1. B1 P1 Ta2(11$\bar{2}$0) slab [#194], t$_{film}$ = 8.3 Å: PET-OMAD-S (machine-learned potential) specific surface energy 3.1 J m-2
2. Pd1 Pt3 W2(110) slab [#25], t$_{film}$ = 4.5 Å: mBEEF (remark: doubtful: it includes the strain energy of another functional's geometry) specific surface energy 2.0 J m-2
3. Pb3 Se1 Sn2 Te4(100) slab [#44], t$_{film}$ = 6.7 Å: r2SCAN+rVV10 specific surface energy 0.6 J m-2
4. CaTlI3 [P21/m], sheet, 2 layers: SOGGA ionisation energy 5.8 eV